Simulation summary

Within transition-state theory on r2SCAN+rVV10 (no better than guessing on published processes), the initial uptake of methoxo(methyl)bis(methylcyclopentadienyl)hafnium with no inhibitor on bare Cu(111) compared with amorphous HfO2 with 6.7 F per nm² (partial pressure of the precursor: 10 Pa) (remark: this method missed its lab check on sticking probabilities; first steps on ideal surfaces, not a film's selectivity; one patch of a glass that a learned potential made; the limits are for a further step that takes 1 s or no time; the slab has a lower form; this approach missed its lab check on selectivity; uptake on Cu(111) may be too high; uptake on fluorinated HfO2 is rough) is found to have a lower-bound estimate of lg[R(Cu(111))/R(fluorinated HfO2)], T = 150 °C of -5.3, a lower-bound estimate of lg[R(Cu(111))/R(fluorinated HfO2)], T = 250 °C of -5.9, a lower-bound estimate of lg[R(Cu(111))/R(fluorinated HfO2)], T = 350 °C of -6.0, an upper estimate of the decadic logarithm of the uptake-rate ratio of Cu(111) to fluorinated HfO2 at 150 °C of -0.1, an upper estimate of the decadic logarithm of the uptake-rate ratio of Cu(111) to fluorinated HfO2 at 250 °C of 6.1 and an upper estimate of the decadic logarithm of the uptake-rate ratio of Cu(111) to fluorinated HfO2 at 350 °C of 7.3.